Computed values

| formula | space group | theory | result |
|---|---|---|---|
| Pd4AgSe | No. 11 | r2SCAN | reflectance (450 nm) 53 %; reflectance (550 nm) 57 %; reflectance (633 nm) 60 %; reflectance (650 nm) 60 % |
| K4TcO5 | I4 | HSE06 | sizes of the largest moments within atomic spheres (Tc) 0.47 μB |
| TaRhGa | No. 187 | r2SCAN | mean Bader basin volume (Ta) 14.2 Å³; mean Bader basin volume (Rh) 17.6 Å³; mean Bader basin volume (Ga) 13.7 Å³ |
| Na3Ni3AsO8 | P-1 | r2SCAN+U shifted to the HSE06 gap | refractive index at long wavelengths 2.21; electronic permittivity 4.86; refractive index at 589 nm 2.73; birefringence at long wavelengths 0.498; birefringence at 589 nm 1.425; onset of direct absorption at 1 per μm 1.76 eV |
| PdInBi3 | No. 12 | r2SCAN+rVV10 | mean Bader charge (Pd) -0.63 e; mean Bader charge (In) 0.35 e; mean Bader charge (Bi) 0.09 e |
| FeCoGe4 | No. 65 | r2SCAN | formation energy 0.11 eV per atom |
| Ru2AlSi | No. 123 | r2SCAN | permittivity at 633 nm (ε1) 5.0; permittivity at 633 nm (ε2) 4.2 |
| Cu10Zn4FeGe5S20 | No. 5 | r2SCAN | electron mass (along a) 5.3 m_e; electron mass (along b) 17 m_e |